PBEsol ΔSCF on r2SCAN+rVV10 geometries predicts that a C atom (in C6H20AlN3; bonded to 3 H and N; C-N 1.45 Å; one of 2 alike) of reacted Al(NMe2)3 (turned into C6H20AlN3 (with H2 from the slab, on O)) on amorphous SiO2 surface with OH at an areal density of 4.1 nm⁻² (areal coverage of 0.69 per square nanometer) (remark: its lab check passed, but had no case like this; one small patch, and a learned potential made the glass; the surface is metastable, as it has a lower form; other products may be lower) has a core-level C 1s binding energy (from the vacuum level of the adsorbate-free surface, calibrated to one measured line) of 291.04 eV.